DFT results

Q: What does r2SCAN+rVV10 on rev-vdW-DF2 geometries give for an ordered monolayer of the thiol C12H23F3S (R-SH → RS* + ½ H2, R = 12,12,12-trifluorododecyl) on bare (0001)-oriented cobalt surface (3.17 × 10¹⁴ molecules/cm², 1 per cell) (remark: not checked against measurements; uncertain by about 0.2 μB)?
A: The ΔM_spin of the FM slab upon adsorption is 0.2 μB per molecule.